Calculated properties

When Mg at the bcc W Σ9 (114)[1-10] symmetric tilt GB (substituting for W 2.9 Å from the boundary plane, one solute atom per 0.85 nm²) is calculated with r2SCAN meta-GGA (remark: this method missed its lab check), the E_seg relative to a substitutional site in bulk W (negative if bound) is 0.01 eV.